DFT results

r2SCAN+rVV10 run on bare (0001) face of ruthenium, inhibitor layer of aniline (bound by aniline → C6H6N* + ½ H2), 1.57 nm² cell, 0.6 molecules per nm² finished: mean length of the N-Ru bonds to the surface = 2.11 Å, mean length of the C-Ru bonds to the surface = 2.30 Å, mean Bader charge of a molecule's largest adsorbed fragment = -0.60 e, change in the cell's dipole moment from the uninhibited surface (positive if its positive end points outward) = 0.53 e Å